Si(110) surface with each topmost Si atom bonded to one H atom, etch step (*Si)(*SiH)2Si(CH3) + H2O(g) → (*Si)(*SiH)Si(CH3)(OH) + *SiH2 (H2O breaking the Si-Si chain bond), supercell cross-section 1.25 nm² / transition-state theory on RPBE//r2SCAN+rVV10 (remark: r2SCAN+rVV10 missed its lab check on barriers) / log10 of the reaction rate per free site in s⁻¹ from the gas phase at 1 Torr and 25 °C: -42.5 / log10 of the reaction rate per free site in s⁻¹ from the gas phase at 1 Torr and 250 °C: -23.5 / log10 of the reaction rate per free site in s⁻¹ from the gas phase at 1 Torr and 600 °C: -13.2
α-quartz SiO₂(101̄0) at 7.6 vicinal silanol groups/nm², etch step (*O)3SiF + HCl(g) → (*O)2SiClF + *OH (HCl breaking the Si-O back bond), supercell cross-section 1.31 nm² / transition-state theory on HSE06-D3(BJ)//r2SCAN+rVV10 with a ωB97M-V cluster correction (remark: r2SCAN+rVV10 missed its lab check on barriers) / log10 of the reaction rate per free site in s⁻¹ from the gas phase at 1 Torr and 25 °C: -27.7 / log10 of the reaction rate per free site in s⁻¹ from the gas phase at 1 Torr and 250 °C: -15.0 / log10 of the reaction rate per free site in s⁻¹ from the gas phase at 1 Torr and 600 °C: -8.2 / log10(k/s⁻¹) for barrier crossing from the adsorbed state at 25 °C: -25.5 / log10(k/s⁻¹) for barrier crossing from the adsorbed state at 250 °C: -9.5 / log10(k/s⁻¹) for barrier crossing from the adsorbed state at 600 °C: -1.0
hydrogen-covered germanium (111) surface, reaction SnCl2(g) + H* → SnHCl2* (insertion in a surface bond) at a surface Ge atom, periodic surface cell, 1.25 nm² / transition-state theory on rev-vdW-DF2//r2SCAN+rVV10 (remark: not checked against measurements) / log10 of the reaction rate per free site in s⁻¹ from the gas at 1 Torr and 300 °C: -6.3 / log10 of the reaction rate per free site in s⁻¹ from the gas at 1 Torr and 400 °C: -5.1 / log10 of the reaction rate per free site in s⁻¹ from the gas at 1 Torr and 500 °C: -4.3 / log10(k/s⁻¹) from the adsorbed state at 300 °C: 1.1 / log10(k/s⁻¹) from the adsorbed state at 400 °C: 2.8 / log10(k/s⁻¹) from the adsorbed state at 500 °C: 4.0
amorphous Si₃N₄ surface terminated with 4.3 NH₂ and 4.3 NH per nm², etch step (*N)2(*NH)SiF + HF(g) → (*N)(*NH)SiF2 + *NH (HF breaking the Si-N back bond (to *N), with a neighbouring group of the surface as the proton's relay), Si center, neighbors before reaction F (1.61 Å), N (1.70 Å), N (1.78 Å) and N (1.82 Å), scission of the 1.82 Å bond, 1.16 nm² cell / transition-state theory on r2SCAN+rVV10 (remark: this method missed its lab check on barriers; its edge-sharing tetrahedra may be unusually reactive; one patch of a glass that a learned potential made; one site of one small amorphous model; the surface is metastable, as it has a lower form) / log10 of the reaction rate per free site in s⁻¹ from the gas phase at 1 Torr and 250 °C: -0.8 / log10 of the reaction rate per free site in s⁻¹ from the gas phase at 1 Torr and 600 °C: 0.2 / log10 of the rate constant in per second for surmounting the barrier from an intermediate at 25 °C: -2.7 / log10 of the rate constant in per second for surmounting the barrier from an intermediate at 250 °C: 4.1 / log10 of the rate constant in per second for surmounting the barrier from an intermediate at 600 °C: 7.8